| formula | space group | method | result |
|---|---|---|---|
| Nb2Pd3S8 | Pbam | HSE06 | computed minimum direct energy gap 1.36 eV; computed fundamental gap including spin–orbit effects 1.23 eV |
| CaHBr | Cmcm | r2SCAN with spin–orbit coupling | magnitude of the valence-band spin splitting 0.00 meV; valence-band spin-splitting strength α_v 0.00 eV Å; conduction-band spin splitting Δ_c 0.00 meV; spin-splitting strength α in the conduction band 0.00 eV Å |